Computed values

hafnium carbide (HfC) (Fm-3m), cell parameters taken from TiC by DFT-PBE → Poisson's ratio νH in the Hill approximation 0.269, polycrystalline longitudinal elastic wave velocity vl 7.574 km s⁻¹, transverse wave speed cT in a polycrystalline solid 4.259 km s⁻¹, ΘD (elastic) 651.1 K; vs measured: unstrained HfC (NaCl type, Fm-3m): Debye temperature 461 K (298 K, diffraction, X-ray Debye-Waller factors); unstrained HfC (rock salt, Fm-3m): Poisson's ratio 0.17
cadmium mercury zinc sulfide (CdHgZn3S5) (R3m) by DFT-PBEsol → computed min. direct gap 0.717 eV
CrFeCl3Br3 (R3) by r2SCAN+rVV10 → total magnetic moment per atom 0.25 μ_B/atom
Cd2HgSe3 (P3m1) by DFT (r2SCAN) → shear modulus (VRH average) 14.68 GPa, E_Hill 40.20 GPa, c11 76.05 GPa, c12 41.44 GPa, c13 36.32 GPa
indium gallium telluride (InGaTe2) (I222) by BLYP (remark: doubtful: the gap is so narrow that the bands may be crossed or inverted) → computed min. direct gap 0.181 eV
titanium niobium aluminum carbide (TiNbAlC) (P-6m2), 33% unlike-species pairs, P-6m2 ordering by DFT-PBEsol → DOS near EF (about ±0.4 eV) 0.342 states/eV per atom, relative energy E_rel (reference: P-3m1 ordering) -22.99 meV per atom
TiSSe, sheet by DFT-PBEsol → formation energy per atom -1.23 eV atom⁻¹
In4NSb3 (P-4m2) by DFT-PBEsol → ΘD (elastic) 177.3 K